Calculated properties

Within MACE-MPA-0 (machine-learned potential), ordered Zn0.25Cd0.75O2 [R-3] is found to have a transverse sound velocity vt of the polycrystalline aggregate of 2.464 km/s and a θD from the mean sound velocity of 358.6 K.
GaInLa6Mn2S14 [P3] was studied in MACE-MPA-0 (machine-learned potential) (remark: not the ground state), where its transverse sound velocity vt of the polycrystalline aggregate equals 2.276 km/s and its θD from the mean sound velocity equals 262.8 K.
Within PET-OMat-S (machine-learned potential), Ag2Al4Cu3 [Imm2] is found to have a transverse sound velocity vt of the polycrystalline aggregate of 2.100 km/s and a θD from the mean sound velocity of 287.7 K.
Hf3Co2Cu2Au [Ama2] was studied in PET-OMat-S (machine-learned potential), where its transverse sound velocity vt of the polycrystalline aggregate equals 2.026 km/s and its θD from the mean sound velocity equals 268.7 K.
FeMn10Os [P1] was studied in SevenNet-l3i5 (machine-learned potential), where its transverse sound velocity vt of the polycrystalline aggregate equals 3.114 km/s and its θD from the mean sound velocity equals 466.2 K.
Hf2Ta6SiGe3 [C2] was studied in SevenNet-0 (machine-learned potential), where its transverse sound velocity vt of the polycrystalline aggregate equals 1.933 km/s and its θD from the mean sound velocity equals 250.4 K.
Within MACE-MPA-0 (machine-learned potential), Ga2ScSe6Y3 [Cm] is found to have a transverse sound velocity vt of the polycrystalline aggregate of 2.310 km/s and a θD from the mean sound velocity of 263.6 K.
Within MACE-MPA-0 (machine-learned potential), FeNi2Rh8Ru [Cm] is found to have a transverse sound velocity vt of the polycrystalline aggregate of 3.114 km/s and a θD from the mean sound velocity of 435.3 K.
Within PET-OMAD-S (machine-learned potential), Cu4Si2SeS5 [Cm] is found to have a transverse sound velocity vt of the polycrystalline aggregate of 2.843 km/s and a θD from the mean sound velocity of 364.6 K.
Within MACE-MPA-0 (machine-learned potential), CoCuNi3Pt3 [C2] is found to have a transverse sound velocity vt of the polycrystalline aggregate of 2.395 km/s and a θD from the mean sound velocity of 340.2 K.
Ti2TaAlIr4Co8 [Fmm2] was studied in MACE-MPA-0 (machine-learned potential), where its transverse sound velocity vt of the polycrystalline aggregate equals 2.861 km/s and its θD from the mean sound velocity equals 407.3 K.
LaCuAu2 [Cmcm] was studied in PET-OMat-S (machine-learned potential), where its transverse sound velocity vt of the polycrystalline aggregate equals 1.437 km/s and its θD from the mean sound velocity equals 172.6 K.